With GGA-PBEsol, we obtain for Hf0.5Zr0.5O2 in the tetragonal P42/nmc structure with Na replacing 6.25% of the cations, charge-balanced by vacancies on 4.69% of the O sites (relaxed lattice parameters and positions (zero stress), one Hf15Zr15Na2O61 SQS, no configurational averaging) (remark: not checked against measurements; the tetragonal cell is distorted, and is tetragonal only on average) a shortest pseudocubic lattice parameter of 5.088 angstrom, an intermediate edge length of the pseudocubic cell of 5.094 angstrom and a largest of the three pseudocubic cell lengths of 5.108 angstrom. Calculations on anion-substituted t-phase ZrO2 (P42/nmc) with 1.56% N and 1.56% Cl on anion sites (relaxed lattice, Zr32O62NCl simulation cell) with GGA-PBEsol (remark: not checked against measurements; the tetragonal cell has distorted in this method) yield a shortest pseudocubic lattice parameter of 5.108 angstrom, an intermediate edge length of the pseudocubic cell of 5.122 angstrom and a largest of the three pseudocubic cell lengths of 5.209 angstrom. Calculations on antipolar orthorhombic (Pbca) Hf0.5Zr0.5O2 with Se on 3.12% of the anion sites (relaxed lattice parameters and positions (zero stress), one Hf16Zr16O62Se2 SQS, no configurational averaging) with DFT-LDA (remark: not checked against measurements) yield a shortest pseudocubic lattice parameter of 5.017 angstrom, an intermediate edge length of the pseudocubic cell of 5.041 angstrom and a largest of the three pseudocubic cell lengths of 5.234 angstrom. Calculations on the antipolar Pbca phase of ZrO2 with La substituted on 6.25% of the cation sites and 1.56% of the O sites vacant for charge compensation (in-plane lattice fixed to the polar phase's (111) plane at +2% biaxial strain, most stable orientation of this phase, one Zr30La2O63 special quasirandom structure) with r²SCAN (remark: not checked against measurements) yield a shortest pseudocubic lattice parameter of 5.147 angstrom, an intermediate edge length of the pseudocubic cell of 5.163 angstrom and a largest of the three pseudocubic cell lengths of 5.335 angstrom. With DFT-LDA, we obtain for Ca-doped m-Hf0.75Zr0.25O2 (P21/c), 3.12 cat% Ca, with 1.56% compensating O vacancies (relaxed lattice parameters and positions (zero stress), one Hf23Zr8CaO63 SQS, no configurational averaging) (remark: not checked against measurements) a shortest pseudocubic lattice parameter of 5.070 angstrom, an intermediate edge length of the pseudocubic cell of 5.154 angstrom and a largest of the three pseudocubic cell lengths of 5.234 angstrom. With GGA-PBEsol, we obtain for polar orthorhombic (Pca21) HfO2 with Gd on 6.25% of the cation sites and compensating vacancies on 1.56% of the O sites (clamped to the polar phase's (111) plane at +3% biaxial strain, in its own lowest orientation, one quasi-random Hf30Gd2O63 cell) (remark: not checked against measurements) a shortest pseudocubic lattice parameter of 5.107 angstrom, an intermediate edge length of the pseudocubic cell of 5.117 angstrom and a largest of the three pseudocubic cell lengths of 5.310 angstrom. With DFT-LDA, we obtain for Hf0.5Zr0.5O2:Al,Cl (P21/c monoclinic) with 6.25% cation-site Al and 3.12% anion-site Cl (relaxed lattice parameters and positions (zero stress), one Hf15Zr15Al2O62Cl2 SQS, no configurational averaging) (remark: not checked against measurements) a shortest pseudocubic lattice parameter of 5.078 angstrom, an intermediate edge length of the pseudocubic cell of 5.150 angstrom and a largest of the three pseudocubic cell lengths of 5.260 angstrom. Calculations on polar orthorhombic (Pca21) HfO2 with Gd on 12.5% of the cation sites and compensating vacancies on 3.12% of the O sites (in-plane lattice fixed to the polar phase's (111) plane at +2% biaxial strain, most stable orientation of this phase, one Hf28Gd4O62 special quasirandom structure) with r²SCAN (remark: not checked against measurements) yield a shortest pseudocubic lattice parameter of 5.147 angstrom, an intermediate edge length of the pseudocubic cell of 5.151 angstrom and a largest of the three pseudocubic cell lengths of 5.303 angstrom. With DFT-LDA, we obtain for t-HfO2 (space group P42/nmc) with 3.12% of the anion sites occupied by S (relaxed lattice, Hf32O62S2 simulation cell) (remark: not checked against measurements; the tetragonal cell is distorted, and is tetragonal only on average) a shortest pseudocubic lattice parameter of 5.061 angstrom, an intermediate edge length of the pseudocubic cell of 5.069 angstrom and a largest of the three pseudocubic cell lengths of 5.144 angstrom. Calculations on La/V co-doped tetragonal Hf0.5Zr0.5O2 (P42/nmc) with 9.38% La and 9.38% V on the cation sites (relaxed lattice parameters and positions (zero stress), one Hf13Zr13La3V3O64 SQS, no configurational averaging) with r²SCAN+rVV10 (remark: not checked against measurements; the tetragonal cell is distorted, and is tetragonal only on average) yield a shortest pseudocubic lattice parameter of 5.119 angstrom, an intermediate edge length of the pseudocubic cell of 5.152 angstrom and a largest of the three pseudocubic cell lengths of 5.215 angstrom. With DFT-LDA, we obtain for (Y,V)-codoped HfO2 in the non-polar Pbcn phase, with Y on 6.25% and V on 6.25% of cation sites (relaxed lattice parameters and positions (zero stress), one Hf28Y2V2O64 SQS, no configurational averaging) (remark: not checked against measurements) a shortest pseudocubic lattice parameter of 4.905 angstrom, an intermediate edge length of the pseudocubic cell of 5.111 angstrom and a largest of the three pseudocubic cell lengths of 5.592 angstrom. Calculations on La-doped Pbcn HfO2 (6.25 cat.% La) with compensating O vacancies on 1.56% of O sites (in-plane lattice fixed to the polar phase's (001) plane at -2% biaxial strain, most stable orientation of this phase, one Hf30La2O63 special quasirandom structure) with GGA-PBEsol (remark: not checked against measurements) yield a shortest pseudocubic lattice parameter of 4.943 angstrom, an intermediate edge length of the pseudocubic cell of 5.154 angstrom and a largest of the three pseudocubic cell lengths of 5.696 angstrom. With r²SCAN, we obtain for antipolar orthorhombic (Pbca) Hf0.5Zr0.5O2 with Sc on 12.5% of the cation sites and compensating vacancies on 3.12% of the O sites (clamped to the polar phase's (001) plane at -2% biaxial strain, in its own lowest orientation, one quasi-random Hf14Zr14Sc4O62 cell) (remark: not checked against measurements) a shortest pseudocubic lattice parameter of 4.953 angstrom, an intermediate edge length of the pseudocubic cell of 5.130 angstrom and a largest of the three pseudocubic cell lengths of 5.240 angstrom. With r²SCAN, we obtain for the antipolar Pbca phase of ZrO2 with Y substituted on 12.5% of the cation sites and 3.12% of the O sites vacant for charge compensation (in-plane lattice fixed to the polar phase's (001) plane at 0% biaxial strain, most stable orientation of this phase, one Zr28Y4O62 special quasirandom structure) (remark: not checked against measurements) a shortest pseudocubic lattice parameter of 5.107 angstrom, an intermediate edge length of the pseudocubic cell of 5.112 angstrom and a largest of the three pseudocubic cell lengths of 5.298 angstrom. Calculations on antipolar orthorhombic (Pbca) Hf0.25Zr0.75O2 with Mg on 6.25% of the cation sites and compensating vacancies on 3.12% of the O sites (stress-free, one quasi-random Zr23Hf7Mg2O62 cell) with DFT-LDA (remark: not checked against measurements) yield a shortest pseudocubic lattice parameter of 4.983 angstrom, an intermediate edge length of the pseudocubic cell of 5.050 angstrom and a largest of the three pseudocubic cell lengths of 5.158 angstrom. Calculations on HfO2:Y,Mo (6.25 and 3.12 cat%, respectively) in the monoclinic P21/c phase (relaxed lattice parameters and positions (zero stress), one Hf29Y2MoO64 SQS, no configurational averaging) with GGA-PBEsol (remark: not checked against measurements) yield a shortest pseudocubic lattice parameter of 5.109 angstrom, an intermediate edge length of the pseudocubic cell of 5.189 angstrom and a largest of the three pseudocubic cell lengths of 5.282 angstrom. With r²SCAN, we obtain for antipolar orthorhombic (Pbca) ZrO2 with uncompensated vacancies on 1.56% of the O sites (clamped to the polar phase's (001) plane at +2% biaxial strain, in its own lowest orientation, Zr32O63 cell) (remark: not checked against measurements) a shortest pseudocubic lattice parameter of 4.962 angstrom, an intermediate edge length of the pseudocubic cell of 5.174 angstrom and a largest of the three pseudocubic cell lengths of 5.390 angstrom. Calculations on Sc/P-codoped Hf0.5Zr0.5O2 in the antipolar Pbca phase, 3.12 cation% Sc and 3.12 cation% P (relaxed lattice parameters and positions (zero stress), one Hf15Zr15ScPO64 SQS, no configurational averaging) with DFT-LDA (remark: not checked against measurements) yield a shortest pseudocubic lattice parameter of 4.963 angstrom, an intermediate edge length of the pseudocubic cell of 5.029 angstrom and a largest of the three pseudocubic cell lengths of 5.201 angstrom. Calculations on antipolar orthorhombic (Pbca) Hf0.5Zr0.5O2 with Mg on 3.12% of the cation sites and compensating vacancies on 1.56% of the O sites (clamped to the polar phase's (001) plane at +1% biaxial strain, in its own lowest orientation, one quasi-random Zr16Hf15MgO63 cell) with GGA-PBEsol (remark: not checked against measurements) yield a shortest pseudocubic lattice parameter of 4.975 angstrom, an intermediate edge length of the pseudocubic cell of 5.083 angstrom and a largest of the three pseudocubic cell lengths of 5.286 angstrom. Calculations on antipolar orthorhombic (Pbca) Hf0.5Zr0.5O2 with Er on 6.25% of the cation sites and compensating vacancies on 1.56% of the O sites (clamped to the polar phase's (001) plane at 0% biaxial strain, in its own lowest orientation, one quasi-random Hf15Zr15Er2O63 cell) with r²SCAN+rVV10 (remark: not checked against measurements) yield a shortest pseudocubic lattice parameter of 5.054 angstrom, an intermediate edge length of the pseudocubic cell of 5.079 angstrom and a largest of the three pseudocubic cell lengths of 5.261 angstrom. Calculations on antipolar orthorhombic (Pbca) ZrO2 with S on 1.56% of the anion sites (stress-free, Zr32O63S cell) with GGA-PBEsol (remark: not checked against measurements) yield a shortest pseudocubic lattice parameter of 5.039 angstrom, an intermediate edge length of the pseudocubic cell of 5.080 angstrom and a largest of the three pseudocubic cell lengths of 5.267 angstrom. With r²SCAN+rVV10, we obtain for the antipolar Pbca phase of ZrO2 with Ho substituted on 6.25% of the cation sites and 1.56% of the O sites vacant for charge compensation (relaxed lattice parameters and positions (zero stress), one Zr30Ho2O63 SQS, no configurational averaging) (remark: not checked against measurements) a shortest pseudocubic lattice parameter of 5.048 angstrom, an intermediate edge length of the pseudocubic cell of 5.112 angstrom and a largest of the three pseudocubic cell lengths of 5.272 angstrom. With r²SCAN, we obtain for the antipolar Pbca phase of HfO2 with Y substituted on 12.5% of the cation sites and 3.12% of the O sites vacant for charge compensation (in-plane lattice fixed to the polar phase's (001) plane at +2% biaxial strain, most stable orientation of this phase, one Hf28Y4O62 special quasirandom structure) (remark: not checked against measurements) a shortest pseudocubic lattice parameter of 4.996 angstrom, an intermediate edge length of the pseudocubic cell of 5.170 angstrom and a largest of the three pseudocubic cell lengths of 5.367 angstrom. Calculations on monoclinic (P21/c) Hf0.5Zr0.5O2 with C on 1.56% of the anion sites and compensating vacancies on 1.56% of the O sites (stress-free, one quasi-random Hf16Zr16CO62 cell) with DFT-LDA (remark: not checked against measurements) yield a shortest pseudocubic lattice parameter of 5.080 angstrom, an intermediate edge length of the pseudocubic cell of 5.156 angstrom and a largest of the three pseudocubic cell lengths of 5.249 angstrom.